Calculated properties

r²SCAN+D3(BJ)-ATM gives Mg₃SSe₂ (P3m1) a mean electron effective mass of 0.24 m_e.

HSE06 hybrid DFT predicts that Mg5ZnO6 (P4/mmm) has a calculated band gap of 4.7 eV.

DFT (PBEsol) predicts that InGaAl2Sb4 (I-4) has an elastic constant C13 of 37.85 GPa, an elastic constant C33 of 75.61 GPa, an elastic constant C44 of 34.77 GPa, a Poisson's ratio (Hill average) of 0.271, a Vickers hardness (empirical estimate) of 4.101 GPa and a longitudinal speed of sound in a polycrystal of 4.169 km/s.

PBEsol+D3(BJ) gives BaCaGeBi (Pmmm) (lattice fixed to that of BaCaSnBi) a density of states within about 0.2 eV of the Fermi level of 0.560 states/eV per atom and a mean Fermi velocity of 6.884 10⁵ m/s.